SbBN2 (P-3m1); rev-vdW-DF2; lattice parameter a: 2.861 Å; unit cell dimension c: 15.85 Å; theoretical density: 4.745 g/cm³; average nearest-neighbor distance ⟨d_NN⟩: 1.843 Å